{"formula": "Mn3P2", "sg": "P42/nmc", "xc": "r2SCAN", "magnetic moment per atom [μ_B/atom]": 0.0}
{"formula": "orthorhombic CdPbO3", "sg": "Pnma", "xc": "r2SCAN", "magnetic moment per atom [μ_B/atom]": 0.0}